{"formula": "pristine ruthenium (0001) substrate", "case": "Xe atom (bonded to Ru of the surface) of reacted XeF2 (split into Xe (on Ru) and 2 × F (on Ru)), adsorption density 0.99 nm⁻²", "xc": "r²SCAN on r²SCAN+rVV10 geometries", "remark": "other products may be lower", "Bader charge of Xe (ground state) [e]": 0.10, "Bader charge of Xe (with the core hole, counting its charge) [e]": 0.80, "adsorbate's gain of Bader electrons with the core hole (which overstates the charge transfer)": 0.36}
{"formula": "oxygen vacancy in low-density amorphous InGaZnO4 (4.75 g/cm³)", "case": "independent structural model 1 with 168 atoms", "xc": "r²SCAN + transition-state theory", "remark": "a learned potential made the glass; not checked against measurements", "log10 of the defect's diffusivity in cm²/s (at 100 °C, Fermi level at the conduction band minimum, with trapping at charge 0)": -21.2, "log10 of the defect's diffusivity in cm²/s (at 200 °C, Fermi level at the conduction band minimum, with trapping at charge 0)": -17.0, "log10 of the defect's diffusivity in cm²/s (at 300 °C, Fermi level at the conduction band minimum, with trapping at charge 0)": -14.3, "log10 of the defect's diffusivity in cm²/s (at 400 °C, Fermi level at the conduction band minimum, with trapping at charge 0)": -12.5}
{"formula": "amorphous HfO2 with 6.7 OH per 100 Å² of surface", "case": "reaction O-H* + Hf(NMe2)4 → O-Hf(NMe2)3* + HNMe2 (Hf(NMe2)4 = tetrakis(dimethylamido)hafnium) at a full inhibitor layer of butylamine (bound by BuNH2 + OH* → C4H10N* + H2O; 4.2 per nm²), cell footprint 1.19 nm², gas pressure set to 10 Pa", "xc": "transition-state theory on rev-vdW-DF2//r²SCAN+rVV10", "remark": "not checked against measurements; a surface atom is drawn up, over an unknown barrier; an unconfirmed saddle; one patch of a glass that a learned potential made; with estimated vibrations", "Arrhenius activation energy of the reaction from the adsorbed state (250 °C) [eV]": 2.53, "log10 of the rate constant of the reaction from the adsorbed state in s⁻¹ (250 °C)": -14.5, "log10 of the reverse rate constant in s⁻¹ (250 °C)": 10.8, "log10 of the reaction probability per collision (250 °C)": -28.5}
{"formula": "hydroxylated α-cristobalite SiO2(101) (single silanols, 4.9 OH/nm²)", "case": "C atom (bonded to 3 H and C; 2.3 Å above the adsorbate-free surface's top heavy atom) of intact adsorbed GaEt3, adsorption density 0.61 nm⁻²", "xc": "r²SCAN on r²SCAN+rVV10 geometries", "Bader charge of C (ground state) [e]": 0.00, "Bader charge of C (with the core hole, counting its charge) [e]": -1.07, "adsorbate's gain of Bader electrons with the core hole (which overstates the charge transfer)": 0.05}
{"formula": "CF2 on Si(100)-(2×1) with each dimer atom capped by a single H", "case": "associative (non-dissociative) adsorption at 0.85 nm⁻²", "xc": "RPBE-D3//r²SCAN+rVV10", "remark": "not checked against measurements; at best metastable, as a reacted form is lower in r2SCAN+rVV10", "adsorption energy (negative if bound) [eV]": -0.09}
{"formula": "amorphous Al2O3 with 7.2 OH per 100 Å² of surface", "case": "bis(ethylbenzene)molybdenum adsorbed on a full inhibitor layer of bis(dimethylamino)dimethylsilane (bound by SiMe2(NMe2)2 + H* → SiC4H12N* + C2H7N; 1.8 per nm²), less one molecule per cell,, cell footprint 1.11 nm², gas pressure set to 10 Pa", "xc": "transition-state theory on rev-vdW-DF2//r²SCAN+rVV10", "remark": "not checked against measurements; crowded by its periodic images; one patch of a glass that a learned potential made; the slab has a lower form; with estimated vibrations", "log10 of the equilibrium fractional coverage by the intact molecule, ignoring reactions (250 °C)": -4.3}
{"formula": "bare Mo(110)", "case": "reaction MoOCl4 → MoOCl4* (between the inhibitors) at a full inhibitor layer of butanal (bound by butanal → C4H7O* + ½ H2; 5.9 per nm²), less one molecule per cell,, 1.54 nm² cell, gas at 10 Pa", "xc": "transition-state theory on optB88-vdW//r²SCAN+rVV10", "remark": "not checked against measurements; from a constrained structure, not a true saddle; other bonds change too; the top may be a constrained point on the way into the layer; with estimated vibrations", "log10 of the reverse rate constant in s⁻¹ (400 °C)": 7.1}